YCs<sub>3</sub>F<sub>6</sub> (R-3, #148) was studied in r²SCAN, where its mass per unit volume equals 4.18 g/cm³, its decomposition energy (negative if stable) equals 10 meV/atom and its crystal binding energy relative to isolated atoms equals 4.71 eV atom⁻¹.

Within r2SCAN+rVV10, V<sub>2</sub>Be<sub>2</sub>KRbO<sub>8</sub> (P-3m1, #164) is found to have a mass per unit volume of 3.12 g/cm³, a decomposition energy (negative if stable) of 32 meV/atom and a crystal binding energy relative to isolated atoms of 5.68 eV atom⁻¹.

Within r2SCAN+U, Mn<sub>2</sub>F<sub>5</sub> (P-1, #2) is found to have a mass per unit volume of 3.65 g/cm³ and a decomposition energy (negative if stable) of -5 meV/atom. In experiments on Mn2F5 (phase not stated), the density is 3.86 g/cm³ (powder, directly measured, not X-ray).

Within r2SCAN+U+rVV10, Be2MnI6 (C2/m) is found to have a mass per unit volume of 4.81 g/cm³ and a decomposition energy (negative if stable) of 66 meV/atom.

Zr<sub>3</sub>CaSe<sub>6</sub>Cl<sub>2</sub> (R-3m, #166) was studied in r2SCAN+rVV10, where its mass per unit volume equals 4.54 g/cm³, its decomposition energy (negative if stable) equals 24 meV/atom and its crystal binding energy relative to isolated atoms equals 5.11 eV atom⁻¹.

W4OsC3 (R-3m) was studied in r²SCAN, where its mass per unit volume equals 17.17 g/cm³, its decomposition energy (negative if stable) equals 95 meV/atom, its crystal binding energy relative to isolated atoms equals 7.90 eV atom⁻¹ and its density of states at the Fermi level equals 0.35 per eV per atom.

Sc<sub>2</sub>Li<sub>3</sub>P<sub>3</sub> (R-3m, #166) was studied in r²SCAN, where its mass per unit volume equals 2.71 g/cm³, its decomposition energy (negative if stable) equals 36 meV/atom, its crystal binding energy relative to isolated atoms equals 4.08 eV atom⁻¹ and its density of states at the Fermi level equals 0.05 per eV per atom.

Within r²SCAN, BaLuF5 (I4/mcm) is found to have a mass per unit volume of 7.00 g/cm³, a decomposition energy (negative if stable) of 30 meV/atom and a crystal binding energy relative to isolated atoms of 5.85 eV atom⁻¹.

Within r2SCAN+U, Ni<sub>4</sub>BaO<sub>8</sub> (R-3m, #166) is found to have a mass per unit volume of 4.68 g/cm³ and a decomposition energy (negative if stable) of 41 meV/atom.

Within GGA-PBE, Fe3Co4Al (Im-3m) is found to have a mass per unit volume of 7.72 g/cm³, a decomposition energy (negative if stable) of 20 meV/atom, a crystal binding energy relative to isolated atoms of 4.97 eV atom⁻¹ and a density of states at the Fermi level of 0.48 per eV per atom.

Within r2SCAN+rVV10, Ni<sub>4</sub>RbO<sub>8</sub> (Cmcm, #63) is found to have a mass per unit volume of 4.09 g/cm³, a decomposition energy (negative if stable) of 1 meV/atom, a crystal binding energy relative to isolated atoms of 4.49 eV atom⁻¹ and a density of states at the Fermi level of 0.15 per eV per atom.

Within r²SCAN, Mg3Be2Zr2N6 (R-3m) is found to have a mass per unit volume of 4.54 g/cm³, a decomposition energy (negative if stable) of 54 meV/atom and a crystal binding energy relative to isolated atoms of 5.46 eV atom⁻¹.

WNa<sub>2</sub>O<sub>4</sub> (Fddd, #70) was studied in GGA-PBE, where its mass per unit volume equals 4.35 g/cm³, its decomposition energy (negative if stable) equals 23 meV/atom and its crystal binding energy relative to isolated atoms equals 5.44 eV atom⁻¹.

MgCoF6 (P-31c) was studied in r2SCAN+U, where its mass per unit volume equals 3.80 g/cm³ and its decomposition energy (negative if stable) equals 12 meV/atom.

LaBaF<sub>5</sub> (C2/c, #15) was studied in r2SCAN+rVV10, where its mass per unit volume equals 5.43 g/cm³, its decomposition energy (negative if stable) equals 35 meV/atom and its crystal binding energy relative to isolated atoms equals 5.95 eV atom⁻¹.

AuNa<sub>2</sub>As (P4<sub>1</sub>, #76) was studied in r²SCAN, where its mass per unit volume equals 5.68 g/cm³, its decomposition energy (negative if stable) equals 101 meV/atom and its crystal binding energy relative to isolated atoms equals 2.60 eV atom⁻¹.

Within r²SCAN, IrP3H6 (P-31m) is found to have a mass per unit volume of 3.47 g/cm³ and a crystal binding energy relative to isolated atoms of 3.40 eV atom⁻¹.

BaAlBO4 (F-43m) was studied in r²SCAN, where its mass per unit volume equals 4.02 g/cm³, its decomposition energy (negative if stable) equals 51 meV/atom and its crystal binding energy relative to isolated atoms equals 6.37 eV atom⁻¹.

Within r2SCAN+U, CrPrSrO<sub>4</sub> (I4mm, #107) is found to have a mass per unit volume of 6.22 g/cm³ and a decomposition energy (negative if stable) of -21 meV/atom.

Cs3NbIn2Sn3 (Cmcm) was studied in r²SCAN, where its mass per unit volume equals 4.79 g/cm³, its decomposition energy (negative if stable) equals 153 meV/atom, its crystal binding energy relative to isolated atoms equals 2.75 eV atom⁻¹ and its density of states at the Fermi level equals 0.67 per eV per atom.

Cs2SnSiTe4 (I-42m) was studied in r2SCAN+rVV10, where its mass per unit volume equals 4.87 g/cm³, its decomposition energy (negative if stable) equals 44 meV/atom and its crystal binding energy relative to isolated atoms equals 3.14 eV atom⁻¹.

hexagonal uranium ruthenium silicide U2RuSi3 (P6/mmm) was studied in r²SCAN, where its mass per unit volume equals 9.61 g/cm³, its crystal binding energy relative to isolated atoms equals 5.80 eV atom⁻¹ and its density of states at the Fermi level equals 0.73 per eV per atom.

Pb<sub>2</sub>Ca<sub>3</sub>Na<sub>4</sub>O<sub>9</sub> (C2/m, #12) was studied in r²SCAN, where its mass per unit volume equals 5.44 g/cm³ and its crystal binding energy relative to isolated atoms equals 4.35 eV atom⁻¹.

BaLaMn2O6 (R-3) was studied in PBE+U, where its mass per unit volume equals 6.07 g/cm³.